Calculated properties

orthorhombic HfZrGe2O8 (Pmmm) (under biaxial strain of +2% in the (001) plane) was studied in PET-OMAD-S+D3(BJ) (machine-learned potential), where its energy relative to the unstrained cell equals 14.70 meV/atom and its mean in-plane stress, positive in tension equals 10.27 GPa.

Within GGA-PBE, orthorhombic Ti2GeO6 (C222) is found to have a calculated band gap of 3.7 eV.

Within SevenNet-l3i5 (machine-learned potential), TiMo2SiC4 (P3m1) (P3m1 order with 40% unlike pairs) is found to have a volume of 12 Å³ per atom.

Within PET-OMat-S (machine-learned potential), cubic MnFePd6 (Fm-3m) is found to have a longitudinal speed of sound in a polycrystal of 4.730 km/s, a transverse speed of sound in a polycrystal of 2.409 km/s and an elastic Debye temperature of 326.9 K.

A 2D sheet of WS2 was studied in GGA-PBEsol, where its ionization potential equals 5.7 eV.

Within SevenNet-0 (machine-learned potential), rhombohedral InGaO3 (R-3) (+1.6% [0001] uniaxial strain, lateral dimensions fixed) is found to have an energy relative to the unstrained cell of 2.211 meV/atom and a uniaxial stress, positive in tension of 3.801 GPa.

Within r²SCAN, tetragonal ordered Ta0.5Nb0.5Ru3 (P4/mmm) (under +3.6% shear between [001] and [110]) is found to have a mean distance to the nearest neighbour of 2.706 Å, a shortest distance from Nb to its first shell of neighbours of 2.706 Å and a longest distance from Nb to its first shell of neighbours of 2.777 Å.

Al6NP3Sb2 (P3m1) (at 1.5 GPa) was studied in r²SCAN, where its change in volume equals -1.856 %.

Within GGA-PBEsol, monoclinic Ga2Al2GeO8 (C2/m) (+2% [001] uniaxial strain, lateral dimensions fixed) is found to have a mean distance to the nearest neighbour of 1.856 Å, a shortest distance from Ga to its first shell of neighbours of 1.825 Å and a longest distance from Ga to its first shell of neighbours of 1.887 Å.

hexagonal Ir2Cu3Al3 (P-6m2) was studied in GGA-PBE, where its density of states within about 0.2 eV of the Fermi level equals 0.411 states/eV per atom.

NASICON-type RbSn2P3O12 was studied in HSE06@PBE, where its calculated band gap equals 5.7 eV.

orthorhombic Mg6SeTe5 (Cmmm) was studied in r²SCAN (remark: without LO-TO splitting), where its top optical phonon equals 214 cm⁻¹.